Formula & Case & Method & Remark & Energy of two hydroxyls relative to the intact molecule [eV] \\
\hline
a-InGaZnO₄ + 1 H2O (incorporated molecularly or as 2 OH) & at a site beside a void where it rests at charge 0 as two hydroxyls, with O bonded to Zn at 1.92 Å, In at 2.11 Å, Zn at 2.24 Å, and O bonded to Ga at 1.96 Å, Zn at 2.17 Å, Ga at 2.20 Å & HSE & a learned potential made the glass; not checked against measurements, and a related check on crystals missed; one site in one model & -0.47 \\